Calculated properties

Calculations on AgInAu2Sn (P3m1) (at 6 GPa) with PBE yield a calculated band gap of 0.00 eV.